Simulation summary

Compound, Symmetry, Functional, Result
Sc2Au2Zn3, C2/m, r²SCAN, elastic modulus c11 135 GPa; elastic modulus c12 92.6 GPa; elastic modulus c13 83.2 GPa; elastic modulus c22 178 GPa; elastic modulus c23 79.2 GPa; elastic modulus c33 154 GPa
ScZr2Cu, I4/mmm, r²SCAN, elastic modulus c11 139 GPa; elastic modulus c12 69.2 GPa; elastic modulus c13 73.9 GPa; elastic modulus c33 119 GPa; elastic modulus c44 59.4 GPa; elastic modulus c66 55.7 GPa
Ti4NbIr, C2/m, r²SCAN, elastic modulus c11 254 GPa; elastic modulus c12 123 GPa; elastic modulus c13 102 GPa; elastic modulus c22 231 GPa; elastic modulus c23 118 GPa; elastic modulus c33 230 GPa
ScMnAl, Imma, r²SCAN, elastic modulus c11 160 GPa; elastic modulus c12 30.3 GPa; elastic modulus c13 42.6 GPa; elastic modulus c22 175 GPa; elastic modulus c23 39.2 GPa; elastic modulus c33 163 GPa